Simulation summary

[DFT (r2SCAN)] Cm₄Zr₃TiO₁₄ (R3̄m): closest Ti–O contact distance = 1.98 Å, closest Zr–O contact distance = 2.09 Å, closest curium–oxygen separation = 2.29 Å
[r2SCAN+rVV10] La₃GeTe₂ (Immm): average QTAIM atomic volume of La = 24.5 Å³, average QTAIM atomic volume of Ge = 38.9 Å³, average QTAIM atomic volume of Te = 42.4 Å³
[DFT (r2SCAN)] Sr₂PdAuGa₄ (Amm2): unscreened Drude plasma energy = 4.49 eV, lowest principal unscreened plasma frequency = 3.73 eV, lowest volume plasmon energy Ep = 12.22 eV, LSPR quality factor −ε′/ε″ (λ = 633 nm) = 0.53, αs (opaque sample) = 39 %, daylight transmittance of a 10 nm film = 38 %
[r2SCAN+U] K₃CrF₆ (Fm3̄m): K 3p electron count per atom (filled states) = 6.0, potassium 3p band centre (filled states only, valence band top at zero) = -12.17 eV, Cr 3d electron count per atom (filled states) = 3.9, chromium 3d band centre (filled states only, valence band top at zero) = -2.02 eV, F 2p electron count per atom (filled states) = 5.7, fluorine 2p band centre (filled states only, valence band top at zero) = -3.52 eV